First-principles data

## rhombohedral O2W (No. 160)
PBE+D3(BJ) results
a-axis length: 2.831 Å
cell length c: 15.00 Å
density: 10.33 g/cm^3
average nearest-neighbor distance ⟨dNN⟩: 2.051 Å
mean layer spacing: 5.001 Å
observed: O2W (P21/c): density = 11 g/cm³

## Al3GaN4 (Pm-3m), Mg substituting for Ga, 1 in 4
DFT (PBEsol) results
a-axis length: 4.098 Å
average distance from the dopant site to its 6 nearest neighbors: 2.087 Å
atomic volume change ΔΩ/Ω0: 0.249 %